DFT results

r2SCAN ΔSCF on r2SCAN+rVV10 geometries gives an O atom (bonded to O and Si of the surface) of reacted atomic O (turned into HO2 (with OH from the slab, on Si)) on α-SiO2(0001) (quartz) with 9.7 geminal Si–OH groups per nm² (at a coverage of 0.70/nm²) (remark: its lab check passed, but had no case like this; other products may be lower; less sure, as electrons probably drifted into a level that the hole pulls down) an O 1s binding energy (referenced to the vacuum level of the adsorbate-free surface, calibrated to one measured line) of 539.18 eV, a binding energy offset of the oxygen 1s photoemission peak from the substrate's own peak of 1.17 eV and a final-state (screening) contribution to the O 1s binding energy shift from the substrate line of 0.02 eV.
PBEsol ΔSCF on r2SCAN+rVV10 geometries gives a surface O atom (bonded to 3 Hf, and to Hf of the adsorbate; 1.1 Å below the adsorbate-free surface's top heavy atom) beside intact adsorbed HfCl4 on hydroxylated monoclinic HfO2(-111), with 2.3 terminal OH and 2.3 bridging OH per nm² (coverage 0.76 per nm²) (remark: its lab check passed, but had no case like this; partly dissociated, with a bond stretched by over 18%; at best metastable, as a reacted form is lower; a bond of the surface opens) an O 1s binding energy (referenced to the vacuum level of the adsorbate-free surface, calibrated to one measured line) of 535.36 eV and a binding energy offset of the oxygen 1s photoemission peak from the substrate's own peak of 0.01 eV.
HSE06 ΔSCF on r2SCAN+rVV10 geometries gives a surface O atom (bonded to 3 Al, and to Cl of the adsorbate; 0.1 Å below the adsorbate-free surface's top heavy atom) beside reacted Cl2 (split into Cl (on O) and Cl (on Al)) on clean (0001)-oriented α-Al2O3 surface (at a coverage of 0.73/nm²) (remark: its lab check passed, but had no case like this; other products may be lower; less sure, as electrons probably drifted into a level that the hole pulls down) an O 1s binding energy (referenced to the vacuum level of the adsorbate-free surface, calibrated to one measured line) of 538.30 eV and a binding energy offset of the oxygen 1s photoemission peak from the substrate's own peak of 3.06 eV.
HSE06 ΔSCF on r2SCAN+rVV10 geometries gives a surface O atom (bonded to H and Si, and to Al of the adsorbate; donating an H bond to O; level with the adsorbate-free surface's top heavy atom) beside intact adsorbed AlHMe2 on Si(100)-(2×1), with one OH and one H on each dimer, and every OH on the same side of the row (coverage 0.85 per nm²) (remark: its lab check passed, but had no case like this) an O 1s binding energy (referenced to the vacuum level of the adsorbate-free surface, calibrated to one measured line) of 537.48 eV.